Relaxed structures from a DFT study of these cases:
- C on O's site with added H near the interface of amorphous Al2O3 on amorphous InGa3Zn2O8
- C on O's site near the interface of amorphous Al2O3 on amorphous InGa3Zn2O8

They can include metastable forms and reference structures, such as a clean host or a free molecule. Learned potentials proposed many of the starting structures, and made any amorphous part.

A periodic cell (Al52CGa30In10O157Zn20, charge +1, net moment 1 μB), relaxed in r2SCAN:
270
Lattice="11 0 0 0 11 0 0 0 25.3497" pbc="T T T"
Ga 8.256 3.943 0.239
O 7.779 9.396 0.184
O 0.231 9.919 0.247
In 2.445 3.926 0.447
O 5.489 7.195 0.582
Zn 7.448 0.338 0.66
Zn 3.542 0.696 0.722
Ga 9.519 9.124 0.879
Ga 5.468 5.252 0.98
Ga 3.42 7.375 0.977
O 3.616 5.494 1.136
O 8.89 5.513 1.068
O 5.748 3.237 1.188
In 10.943 6.22 1.238
O 1.484 7.75 1.157
O 8.973 2.866 1.551
O 2.956 2.314 1.684
Zn 10.91 2.86 1.711
O 3.274 10.082 1.722
O 0.339 0.983 1.755
Zn 1.411 9.712 1.865
O 8.952 10.586 2.063
O 6.239 0.416 2.214
O 0.764 4.476 2.288
O 9.821 7.83 2.272
Ga 6.037 2.177 2.633
Zn 8.234 6.443 2.689
O 5.986 5.564 2.789
O 3.931 7.805 2.782
O 7.206 8.038 2.999
Ga 10.238 0.381 3.15
Zn 8.772 3.757 3.223
Ga 5.609 7.325 3.436
Ga 3.88 9.85 3.435
In 7.298 10.045 3.434
Ga 2.842 2.037 3.469
O 0.368 9.847 3.574
O 0.904 6.745 3.809
O 4.643 2.632 3.882
O 7.32 2.615 3.871
Ga 10.657 8.091 3.907
Zn 4.813 4.682 4.016
Ga 1.222 4.835 4.042
O 2.978 0.37 4.155
O 10.039 1.949 4.186
O 8.772 5.343 4.233
Zn 2.741 7.145 4.311
O 5.458 9.639 4.383
O 1.737 2.947 4.587
O 3.061 5.235 4.663
O 8.735 10.763 4.826
O 3.003 8.9 5.017
Zn 1.617 10.305 5.026
Ga 8.337 1.622 5.091
O 5.204 7.101 5.266
Ga 5.435 2.496 5.592
O 9.994 8.088 5.588
O 5.911 4.278 5.725
O 6.624 1.125 5.842
Zn 10.854 2.846 5.837
O 0.503 4.76 5.789
Ga 4.651 8.781 5.964
In 7.99 5.015 6.161
O 8.827 2.922 6.42
In 2.446 4.003 6.474
Zn 10.852 6.487 6.533
Zn 4.971 5.802 6.716
In 9.2 9.668 6.658
O 4.008 2.371 6.831
O 1.099 10.641 6.79
O 4.568 10.431 6.974
Zn 2.458 0.939 7.233
O 1.398 7.464 7.172
Ga 6.354 10.894 7.166
O 7.214 9.283 7.311
O 1.188 2.515 7.441
O 9.384 5.759 7.494
O 6.621 5.879 7.761
O 4.507 8.029 7.79
Ga 1.086 9.126 7.826
O 9.311 0.378 7.904
O 3.446 5.211 7.853
In 8.444 2.217 8.411
Zn 2.826 7.085 8.38
O 6.38 1.226 8.524
O 10.334 9.069 8.538
Ga 4.703 2.046 8.594
Ga 4.119 9.793 8.728
In 6.433 7.82 8.838
O 3.49 0.74 8.987
O 2.367 9.352 9.131
Zn 9.489 5.051 9.243
Ga 0.801 2.574 9.271
Ga 6.302 4.824 9.285
O 4.911 3.558 9.548
O 7.788 3.873 9.571
Ga 9.969 10.869 9.642
O 10.13 3.182 9.681
Ga 3.529 4.795 9.838
O 0.574 0.803 9.92
Ga 9.808 7.91 9.925
O 5.614 9.634 9.87
O 5.276 6.146 10.048
O 8.086 7.277 9.991
O 1.857 3.88 10.062
Zn 6.728 0.226 10.291
O 8.517 0.955 10.339
O 10.611 6.313 10.294
O 2.781 6.612 10.256
Zn 2.278 0.005 10.405
O 9.936 9.472 11.008
In 1.272 5.587 11.295
In 8.965 2.673 11.499
Zn 7.819 6.388 11.738
Ga 4.322 6.682 11.701
O 3.231 9.996 11.73
O 5.825 0.978 11.827
C 2.634 1.669 11.836
O 3.482 4.977 11.928
O 8.375 4.571 12.24
Zn 4.999 10.286 12.23
O 6.034 7.111 12.325
O 3.494 2.245 12.413
O 10.09 1.341 12.775
Ga 9.86 9.091 12.801
Ga 0.905 1.274 12.895
O 8.474 7.861 13.035
O 3.41 7.563 13.078
O 0.588 8.254 13.053
Ga 2.318 9.146 13.055
O 0.469 5.493 13.232
Ga 6.086 1.948 13.314
O 5.919 3.759 13.556
Zn 4.034 4.22 13.557
Ga 6.725 8.171 13.637
O 7.909 2.204 13.701
O 1.367 10.732 13.733
Al 7.747 4.119 13.834
O 6.217 9.96 13.77
O 1.065 2.765 13.955
Al 0.037 4.135 14.216
Al 0.621 6.951 14.237
O 9.534 10.087 14.327
Ga 9.238 1.009 14.54
O 9.385 4.095 14.742
O 7.384 5.638 14.782
O 3.081 9.25 14.848
O 5.342 1.386 14.995
O 4.13 5.711 15.041
Al 3.67 7.538 14.965
O 5.704 7.605 15.152
O 1.988 6.743 15.269
O 10.231 7.207 15.272
Al 6.191 10.843 15.328
O 3.177 3.425 15.408
Al 1.898 10.413 15.443
Al 5.788 5.768 15.636
Al 8.699 6.415 15.745
Al 9.819 8.968 15.716
Al 1.396 2.547 15.768
O 0.799 4.33 15.842
Al 2.534 5.109 15.83
O 7.834 0.325 15.872
O 10.368 1.922 15.881
O 2.198 1.029 16
Al 4.657 2.683 16.096
O 8.209 8.186 16.087
O 0.42 9.64 16.159
Al 9.554 3.456 16.486
O 5.718 4.094 16.451
O 5.548 9.759 16.555
Al 6.539 8.212 16.737
O 7.932 2.795 17.035
O 8.845 5.131 16.997
O 3.894 7.676 17.026
O 6.586 6.351 17.215
Al 7.174 4.37 17.431
O 2.691 10.181 17.394
Al 7.866 1.1 17.485
O 4.275 1.911 17.611
O 2.549 5.239 17.59
Al 4.165 9.32 17.569
O 1.482 2.594 17.742
Al 2.602 1.05 17.871
Al 0.941 9.576 17.873
Al 2.746 6.9 18.128
O 10.249 3.455 18.205
Al 1.15 4.336 18.347
O 1.355 7.93 18.296
O 6.468 0.514 18.371
O 9.33 0.802 18.446
O 10.19 9.093 18.394
Al 10.879 1.802 18.533
O 6.795 8.516 18.483
O 0.871 0.237 18.584
O 0.072 5.73 18.564
Al 9.422 5.043 18.967
Al 7.197 6.8 18.956
Al 10.682 7.425 19.039
O 7.445 4.727 19.135
O 8.933 6.824 19.129
Al 5.098 1.501 19.192
O 4.54 9.337 19.356
Al 9.454 10.312 19.432
O 3.322 0.891 19.598
Al 6.365 9.966 19.555
O 3.435 6.765 19.739
O 1.853 4.269 20.065
O 5.917 6.395 20.111
O 0.452 1.936 20.239
O 5.954 2.794 20.163
O 7.968 10.238 20.282
Al 0.983 0.199 20.496
Al 6.112 4.616 20.539
Al 4.832 7.77 20.539
O 5.535 0.35 20.604
O 2.057 9.755 20.559
O 9.802 4.694 20.68
O 0.14 7.457 20.747
Al 3.753 10.473 20.697
Al 2.937 5.48 20.829
O 10.432 10.413 20.846
Al 1.309 3.04 21.245
O 6.207 8.791 21.188
O 4.353 4.547 21.347
Al 6.571 1.661 21.548
Al 1.685 8.181 21.531
Al 0.065 5.796 21.596
O 3.612 8.313 21.788
O 8.25 2.36 21.939
O 1.843 6.291 21.943
Al 7.577 9.639 21.907
O 7.168 4.87 22.019
Al 8.835 4.212 22.093
O 2.689 2.458 22.236
O 1.015 0.462 22.291
O 0.47 4.027 22.403
O 3.865 10.942 22.507
Al 10.608 10.249 22.635
O 6.965 0.133 22.743
Al 4.134 3.378 22.66
O 9.061 9.084 22.723
O 5.608 2.433 22.849
O 9.761 5.969 22.824
O 0.811 8.877 23.023
Al 2.475 0.864 23.076
O 4.999 6.447 23.189
Al 6.545 5.791 23.406
Al 4.192 7.942 23.411
Al 9.245 7.479 23.534
Al 5.34 10.85 23.524
Al 8.687 1.757 23.564
O 9.977 0.567 23.914
O 9.266 3.596 23.891
O 7.547 7.156 23.952
O 5.428 9.142 23.995
Al 0.035 3.994 24.076
O 4.026 3.503 24.418
O 2.899 8.049 24.585
O 2.11 0.576 24.73
Al 5.677 2.607 24.767
O 6.621 4.634 24.793
Al 1.072 8.417 24.762
O 5.116 0.864 24.94
O 7.493 1.967 24.862
O 0.896 5.21 24.981
O 10.275 7.732 24.955
Al 6.575 8.23 25.017
O 0.536 2.63 25.078
Al 0.407 0.778 25.259

A periodic cell (Al52CGa30In10O157Zn20, charge +2, net moment 2 μB), relaxed in r2SCAN:
270
Lattice="11 0 0 0 11 0 0 0 25.3497" pbc="T T T"
Ga 8.259 3.928 0.241
O 7.772 9.391 0.204
O 0.233 9.919 0.262
In 2.452 3.922 0.436
Zn 7.393 0.322 0.639
O 5.499 7.193 0.608
Zn 3.547 0.699 0.717
Ga 9.518 9.127 0.886
Ga 5.474 5.246 0.98
Ga 3.422 7.364 0.98
O 3.62 5.485 1.145
O 8.886 5.5 1.085
O 5.752 3.231 1.193
In 10.936 6.221 1.23
O 1.485 7.745 1.168
O 8.975 2.86 1.567
O 2.956 2.317 1.689
Zn 10.913 2.873 1.697
O 3.272 10.103 1.745
O 0.345 0.997 1.756
Zn 1.418 9.701 1.868
O 8.953 10.577 2.087
O 6.234 0.411 2.228
O 0.747 4.489 2.304
O 9.821 7.827 2.282
Ga 6.037 2.174 2.637
Zn 8.237 6.443 2.694
O 5.985 5.553 2.796
O 3.928 7.808 2.784
O 7.21 8.027 3.034
Ga 10.25 0.39 3.135
Zn 8.748 3.767 3.217
Ga 5.604 7.315 3.425
Ga 3.883 9.865 3.449
In 7.299 10.038 3.434
Ga 2.835 2.036 3.469
O 0.366 9.852 3.581
O 0.9 6.752 3.848
O 4.639 2.632 3.886
O 7.317 2.606 3.885
Ga 10.656 8.099 3.912
Zn 4.801 4.677 4.009
Ga 1.215 4.842 4.05
O 2.98 0.382 4.184
O 10.038 1.915 4.219
O 8.761 5.335 4.25
Zn 2.745 7.147 4.307
O 5.459 9.652 4.397
O 1.733 2.948 4.594
O 3.058 5.233 4.677
O 8.694 10.749 4.867
O 3 8.903 5.021
Zn 1.614 10.305 5.029
Ga 8.33 1.611 5.103
O 5.194 7.1 5.26
Ga 5.426 2.494 5.591
O 9.992 8.096 5.596
O 5.907 4.272 5.734
Zn 10.847 2.843 5.836
O 0.496 4.753 5.798
O 6.618 1.139 5.874
Ga 4.647 8.781 5.96
In 7.976 5.006 6.167
O 8.818 2.913 6.439
In 2.437 3.995 6.473
Zn 10.842 6.483 6.528
Zn 4.955 5.804 6.703
In 9.189 9.663 6.666
O 4 2.37 6.832
O 1.087 10.638 6.793
O 4.56 10.428 6.977
Zn 2.444 0.936 7.236
O 1.383 7.46 7.179
Ga 6.341 10.89 7.176
O 7.208 9.284 7.319
O 1.179 2.514 7.452
O 9.375 5.748 7.491
O 6.607 5.887 7.748
O 3.438 5.201 7.848
O 4.496 8.022 7.782
Ga 1.079 9.124 7.827
O 9.296 0.372 7.915
In 8.426 2.204 8.421
Zn 2.819 7.075 8.367
O 6.368 1.224 8.537
O 10.324 9.067 8.535
Ga 4.692 2.044 8.594
Ga 4.107 9.786 8.724
In 6.421 7.816 8.834
O 3.48 0.741 8.982
O 2.356 9.356 9.133
Zn 9.472 5.049 9.245
Ga 0.781 2.577 9.278
Ga 6.281 4.828 9.267
O 4.896 3.561 9.54
O 7.769 3.878 9.529
Ga 9.959 10.868 9.648
O 10.105 3.173 9.695
Ga 3.509 4.788 9.842
O 5.619 9.629 9.83
O 0.564 0.801 9.91
Ga 9.798 7.91 9.923
O 5.279 6.157 10.041
O 8.08 7.271 9.976
O 1.83 3.889 10.064
O 2.775 6.604 10.242
Zn 6.701 0.214 10.305
O 8.497 0.95 10.344
O 10.604 6.314 10.284
Zn 2.275 0.011 10.407
O 9.927 9.472 11.002
In 1.268 5.611 11.298
In 8.957 2.647 11.522
Zn 7.817 6.39 11.735
Ga 4.332 6.678 11.701
O 3.235 9.995 11.725
O 5.81 0.974 11.835
C 2.63 1.671 11.818
O 3.487 4.975 11.915
O 8.375 4.561 12.213
O 6.04 7.109 12.323
Zn 4.965 10.311 12.31
O 3.492 2.25 12.388
O 10.1 1.33 12.764
Ga 9.864 9.092 12.801
Ga 0.915 1.271 12.902
O 8.475 7.865 13.014
O 0.587 8.246 13.033
Ga 2.315 9.139 13.048
O 3.409 7.559 13.064
O 0.462 5.494 13.22
Ga 6.086 1.956 13.314
O 5.925 3.767 13.542
Zn 4.035 4.224 13.556
Ga 6.732 8.168 13.639
O 7.917 2.203 13.662
O 1.371 10.725 13.728
Al 7.751 4.129 13.821
O 6.227 9.961 13.777
O 1.072 2.769 13.944
Al 0.039 4.135 14.211
Al 0.616 6.951 14.234
O 9.539 10.087 14.323
Ga 9.243 1.008 14.54
O 9.384 4.084 14.723
O 7.392 5.65 14.764
O 3.092 9.252 14.831
O 5.349 1.391 14.989
O 4.135 5.714 15.031
Al 3.675 7.539 14.962
O 5.705 7.609 15.146
O 1.99 6.745 15.255
O 10.226 7.213 15.265
Al 6.198 10.849 15.335
O 3.182 3.429 15.397
Al 1.911 10.412 15.443
Al 5.795 5.771 15.627
Al 9.824 8.975 15.723
Al 1.4 2.55 15.764
O 0.801 4.333 15.831
Al 2.536 5.112 15.825
Al 8.693 6.427 15.751
O 7.842 0.336 15.865
O 10.373 1.923 15.865
O 2.207 1.033 15.988
Al 4.661 2.688 16.093
O 8.206 8.199 16.077
O 0.429 9.641 16.15
O 5.727 4.098 16.436
Al 9.559 3.456 16.479
O 5.551 9.762 16.554
Al 6.54 8.216 16.737
O 7.937 2.796 17.028
O 8.851 5.129 16.984
O 3.895 7.678 17.019
O 6.599 6.354 17.202
Al 7.18 4.37 17.426
O 2.696 10.183 17.379
Al 7.873 1.103 17.487
O 4.281 1.915 17.607
O 2.552 5.24 17.582
Al 4.168 9.321 17.57
O 1.486 2.595 17.733
Al 2.608 1.053 17.866
Al 0.945 9.577 17.866
Al 2.75 6.9 18.126
O 10.253 3.454 18.199
Al 1.158 4.336 18.348
O 1.361 7.933 18.294
O 6.474 0.515 18.367
O 9.338 0.801 18.442
O 10.191 9.094 18.378
Al 10.885 1.802 18.535
O 6.796 8.515 18.481
O 0.879 0.236 18.581
O 0.079 5.729 18.563
Al 9.429 5.043 18.965
Al 7.203 6.799 18.954
Al 10.688 7.425 19.035
O 7.449 4.731 19.128
O 8.939 6.824 19.118
Al 5.105 1.505 19.189
O 4.543 9.339 19.355
Al 9.459 10.309 19.427
O 3.331 0.894 19.59
Al 6.37 9.967 19.554
O 3.44 6.764 19.734
O 1.862 4.265 20.062
O 5.923 6.396 20.111
O 0.459 1.934 20.238
O 5.96 2.796 20.165
O 7.974 10.237 20.278
Al 0.988 0.196 20.495
Al 6.116 4.618 20.539
Al 4.835 7.772 20.535
O 5.541 0.352 20.602
O 2.068 9.757 20.565
O 9.803 4.698 20.68
O 0.143 7.459 20.745
Al 3.761 10.481 20.694
Al 2.942 5.481 20.828
O 10.439 10.405 20.842
Al 1.315 3.039 21.244
O 6.208 8.793 21.189
O 4.36 4.551 21.353
Al 6.576 1.661 21.548
Al 1.69 8.178 21.531
Al 0.067 5.797 21.593
O 3.616 8.298 21.792
O 8.256 2.358 21.943
O 1.844 6.288 21.941
Al 7.582 9.638 21.904
O 7.174 4.869 22.022
Al 8.84 4.208 22.092
O 2.694 2.455 22.237
O 1.015 0.46 22.292
O 0.471 4.024 22.4
O 3.87 10.94 22.508
Al 10.612 10.245 22.633
O 6.972 0.131 22.746
Al 4.14 3.375 22.66
O 9.064 9.083 22.727
O 9.772 5.967 22.832
O 5.612 2.428 22.853
O 0.813 8.874 23.029
Al 2.477 0.86 23.074
O 5 6.437 23.226
Al 6.552 5.785 23.411
Al 4.192 7.935 23.415
Al 9.25 7.478 23.535
Al 5.345 10.843 23.522
Al 8.692 1.751 23.566
O 9.984 0.564 23.92
O 9.27 3.594 23.898
O 7.554 7.15 23.961
O 5.429 9.136 24.001
Al 0.038 3.998 24.072
O 4.032 3.492 24.421
O 2.902 8.048 24.597
O 2.115 0.575 24.732
Al 5.684 2.605 24.766
O 6.625 4.627 24.8
Al 1.074 8.417 24.767
O 7.501 1.968 24.869
O 5.139 0.851 24.951
O 0.9 5.208 24.986
O 10.273 7.734 24.965
Al 6.575 8.221 25.02
O 0.544 2.634 25.078
Al 0.411 0.778 25.257

A periodic cell (Al52CGa30In10O157Zn20, charge +2), relaxed in r2SCAN:
270
Lattice="11 0 0 0 11 0 0 0 25.3497" pbc="T T T"
O 7.837 9.375 0.223
Ga 8.318 3.927 0.255
O 0.273 9.925 0.295
In 2.503 3.931 0.413
Zn 7.441 0.291 0.617
Zn 3.583 0.725 0.696
O 5.591 7.213 0.697
Ga 5.533 5.254 0.931
Ga 9.568 9.123 0.93
Ga 3.438 7.368 0.982
O 8.927 5.51 1.105
O 5.799 3.221 1.193
O 3.678 5.492 1.15
In 10.97 6.224 1.233
O 1.517 7.75 1.189
O 9.001 2.874 1.612
O 2.99 2.345 1.685
Zn 10.948 2.906 1.714
O 0.373 1.024 1.767
O 3.285 10.162 1.756
Zn 1.447 9.712 1.906
O 8.987 10.575 2.127
O 6.263 0.383 2.181
O 0.767 4.526 2.339
O 9.88 7.825 2.342
Ga 6.069 2.132 2.608
Zn 8.306 6.466 2.728
O 3.95 7.878 2.749
O 6.043 5.55 2.759
Ga 10.296 0.4 3.14
O 7.262 8.059 3.078
Zn 8.701 3.765 3.25
Ga 5.635 7.327 3.27
Ga 2.84 2.069 3.464
Ga 3.882 9.954 3.461
In 7.307 10.069 3.458
O 0.397 9.874 3.62
O 7.319 2.51 3.918
O 4.678 2.601 3.859
Zn 4.803 4.621 3.85
O 1.002 6.797 3.899
Ga 10.733 8.114 3.972
Ga 1.299 4.903 4.065
O 2.893 0.419 4.168
O 10.07 1.896 4.261
O 8.786 5.327 4.273
Zn 2.856 7.202 4.296
O 5.444 9.892 4.44
O 1.773 3.02 4.584
O 3.158 5.266 4.643
O 8.688 10.742 4.918
O 2.98 8.976 5.04
O 5.188 7.318 5.114
Zn 1.621 10.397 5.133
Ga 8.387 1.605 5.178
Ga 5.551 2.545 5.538
O 6.002 4.341 5.578
O 10.136 8.083 5.693
Zn 10.816 2.982 5.778
O 0.607 4.805 5.839
Ga 4.636 8.939 5.959
O 6.733 1.259 6.096
In 7.929 5.07 6.187
Zn 4.953 5.919 6.327
O 8.85 2.968 6.46
In 2.539 3.951 6.483
Zn 10.87 6.419 6.643
O 4.127 2.498 6.742
In 9.226 9.679 6.679
O 0.709 10.367 6.782
O 4.58 10.546 7.04
O 7.204 9.29 7.305
Ga 6.372 10.912 7.29
O 1.04 2.577 7.413
O 9.297 5.802 7.502
O 6.431 6.102 7.612
O 3.791 5.154 7.666
O 1.387 7.148 7.667
Zn 1.58 0.733 7.814
O 4.315 8.156 7.755
Ga 0.971 8.867 7.899
O 9.04 0.409 7.972
In 8.14 2.303 8.421
Ga 4.526 1.998 8.458
Zn 3.077 6.773 8.612
O 10.193 9.052 8.576
O 6.209 1.223 8.664
Ga 3.963 9.852 8.71
In 6.274 7.891 8.766
Ga 5.525 4.914 8.876
O 3.206 0.876 9.006
Ga 0.431 2.98 9.119
O 7.192 4.056 9.072
O 2.16 9.587 9.077
Zn 8.841 5.224 9.256
O 0.399 0.975 9.649
O 9.716 3.311 9.6
O 1.685 4.313 9.61
O 4.567 3.395 9.661
Ga 9.763 10.934 9.654
O 5.507 9.697 9.786
O 4.864 6.389 9.858
O 7.883 7.268 9.957
Ga 9.58 7.964 9.954
Zn 2.02 0.121 10.431
Zn 6.459 0.317 10.447
O 8.343 0.993 10.449
O 10.24 6.316 10.355
Ga 3.08 3.537 10.702
O 2.441 7.216 10.86
O 9.84 9.527 11.023
In 1.015 5.713 11.124
O 0.564 3.133 11.547
O 3.113 10.056 11.549
C 1.586 2.389 11.602
In 9.148 2.522 11.649
Ga 4.243 6.604 11.633
Zn 7.788 6.263 11.704
O 5.434 1.036 11.938
O 3.413 4.865 11.988
O 8.391 4.441 12.147
Ga 2.212 8.625 12.242
O 5.99 6.845 12.319
Zn 4.685 10.325 12.527
Ga 9.807 9.046 12.823
O 10.15 1.076 12.861
O 8.4 7.835 12.925
O 0.511 8.08 12.886
Ga 0.992 1.027 12.978
O 3.626 7.743 13.108
O 0.534 5.378 13.171
Ga 6.12 1.925 13.343
O 5.985 3.735 13.545
Ga 6.649 8.081 13.531
O 7.959 2.116 13.607
Zn 4.156 4.276 13.65
O 1.551 10.458 13.607
O 6.193 9.916 13.703
Al 7.835 4.067 13.8
O 1.195 2.553 14.018
Al 0.17 3.985 14.155
Al 0.63 6.843 14.173
O 9.638 9.956 14.407
Ga 9.322 0.898 14.604
O 9.492 3.932 14.646
O 7.486 5.576 14.756
Al 3.74 7.514 14.938
O 5.427 1.344 15.022
O 4.213 5.696 15.024
O 2.061 6.713 15.134
O 5.812 7.566 15.138
O 10.286 7.133 15.24
O 3.411 9.284 15.241
Al 1.971 10.308 15.296
Al 6.303 10.798 15.283
O 3.284 3.384 15.402
Al 5.885 5.747 15.64
O 7.92 0.302 15.843
Al 1.522 2.45 15.816
O 0.902 4.26 15.77
Al 2.586 5.086 15.82
Al 8.741 6.393 15.778
Al 9.958 8.877 15.831
O 10.444 1.831 15.903
O 2.277 0.885 15.996
Al 4.747 2.646 16.138
O 8.321 8.144 16.138
O 0.597 9.534 16.146
O 5.799 4.072 16.447
Al 9.639 3.389 16.456
O 5.739 9.731 16.536
Al 6.656 8.182 16.781
O 8.947 5.055 16.945
Al 4.091 9.295 16.937
O 8.002 2.746 17.002
O 4.021 7.548 16.997
O 6.722 6.312 17.189
Al 7.27 4.326 17.425
Al 7.925 1.061 17.491
O 4.334 1.876 17.634
O 2.613 5.223 17.569
O 2.819 10.151 17.646
O 1.578 2.543 17.724
Al 2.688 0.973 17.929
Al 1.087 9.541 17.892
O 10.322 3.397 18.186
Al 2.875 6.879 18.159
O 1.442 7.864 18.27
O 10.274 9.047 18.316
O 6.525 0.496 18.363
O 9.384 0.742 18.439
Al 1.263 4.285 18.376
Al 10.93 1.748 18.537
O 6.907 8.469 18.511
O 0.918 0.203 18.591
O 0.164 5.659 18.573
Al 9.512 4.987 18.965
Al 7.294 6.764 18.978
Al 10.785 7.369 19.014
O 7.539 4.695 19.124
O 9.037 6.773 19.084
Al 5.165 1.475 19.221
Al 9.509 10.235 19.409
O 4.662 9.284 19.496
Al 6.395 9.929 19.533
O 3.388 0.902 19.662
O 3.513 6.715 19.766
O 1.956 4.213 20.079
O 5.991 6.365 20.106
O 0.514 1.906 20.236
O 6.014 2.796 20.17
O 8.02 10.16 20.265
Al 1.041 0.159 20.497
Al 6.174 4.604 20.548
Al 4.911 7.778 20.549
O 5.648 0.353 20.628
O 2.113 9.714 20.58
O 9.859 4.675 20.692
O 0.21 7.43 20.733
Al 3.821 10.421 20.666
O 10.488 10.364 20.83
Al 3.004 5.454 20.861
Al 1.375 2.995 21.259
O 6.303 8.687 21.334
O 4.431 4.55 21.399
Al 6.638 1.65 21.55
Al 1.754 8.141 21.549
Al 0.117 5.775 21.598
O 3.653 8.209 21.833
O 8.316 2.346 21.947
Al 7.652 9.611 21.913
O 7.236 4.861 22.03
O 1.879 6.24 21.959
Al 8.895 4.178 22.101
O 1.064 0.434 22.288
O 2.753 2.429 22.263
O 0.513 3.98 22.405
O 3.93 10.89 22.5
Al 10.667 10.22 22.629
Al 4.2 3.351 22.674
O 9.138 9.071 22.747
O 7.062 0.119 22.776
O 5.68 2.416 22.863
O 9.842 5.955 22.854
O 0.863 8.85 23.045
Al 2.538 0.815 23.062
Al 6.62 5.779 23.417
O 5.05 6.405 23.378
Al 4.251 7.92 23.446
Al 5.408 10.816 23.512
Al 8.725 1.712 23.567
Al 9.314 7.469 23.553
O 10.041 0.556 23.926
O 9.311 3.583 23.915
O 7.621 7.135 23.986
Al 0.079 3.995 24.075
O 5.472 9.127 24.053
O 4.097 3.487 24.434
O 2.948 8.055 24.623
O 2.148 0.574 24.724
Al 5.743 2.585 24.767
O 6.694 4.616 24.809
Al 1.116 8.426 24.788
O 5.179 0.841 24.935
O 7.556 1.953 24.887
O 0.946 5.207 24.991
O 10.32 7.733 24.998
Al 6.636 8.207 25.034
O 0.581 2.644 25.103
Al 0.45 0.787 25.263
